DFT results

Co2RuSi3Ti3 (#38) was studied in PBEsol (remark: doubtful: the cell and its end members may not have kept one structure), where its mixing enthalpy with respect to P-62m TiCoSi and P-62m TiRuSi equals 6.309 meV atom⁻¹.